Calculated properties

compound  case  functional  remark  shortest Si–N bond length [Å]  longest Si–N bond length [Å]  surface–adsorbate Si–C bond length [Å]
amorphous Si3N4 with areal densities of 4.3 × 10¹⁴ NH2/cm² and 4.3 × 10¹⁴ NH/cm²  surface Si atom (bonded to 3 N, and to C of the adsorbate; 2.4 Å below the adsorbate-free surface's top heavy atom) beside reacted CO (inserted into a surface Si-N bond), coverage 0.86 per nm²  r²SCAN+rVV10  one small patch, and a learned potential made the glass; the surface is metastable, as it has a lower form; other products may be lower  1.69  1.72  1.91